DFT results

RuBiO4 in Cmcm, no. 63 by DFT (LDA) => density of states within about 0.4 eV of the Fermi level 0.559 states/eV per atom, spin polarisation near the Fermi level 1.61 %, largest spin moment on one atom 0.053 μB
L12 NbRu3 in Pm-3m by rSCAN => density of states within about 0.4 eV of the Fermi level 1.073 states/eV per atom
ScPt2Ag in I4/mmm, no. 139, cadmium atom occupying a silver lattice site (CdAg), 1 in every 8 substituted by DFT (r2SCAN) => density of states within about 0.4 eV of the Fermi level 0.330 states/eV per atom
La2Pt2Au in P4/mbm, no. 127, neutral hydrogen interstitial (H_i), 30-atom supercell by DFT (r2SCAN) => density of states within about 0.4 eV of the Fermi level 0.485 states/eV per atom